Computed values

Q: What does r2SCAN give for Sr2Mn6O13 (#12)?
A: The max. atomic spin moment ms is 3.270 μB.